Q: What does GGA-PBEsol give for BiNbO5 (P4/n) (remark: doubtful)?
A: The mean clamped-ion dielectric constant is 7.604 and the zero-frequency electronic refractive index (directional average) is 2.757.

Task: estimate the r²SCAN result for BaSrS2O6 (R-3).
Answer: mean clamped-ion dielectric constant 2.771, zero-frequency electronic refractive index (directional average) 1.665 and ne − no -0.075

Q: What does LDA+U give for Sr4TiSnO8 (C2/m)?
A: The mean clamped-ion dielectric constant is 4.310 and the zero-frequency electronic refractive index (directional average) is 2.076.

Q: What does SG4 give for Sn2OFI (Cmme)?
A: The mean clamped-ion dielectric constant is 7.133 and the zero-frequency electronic refractive index (directional average) is 2.671.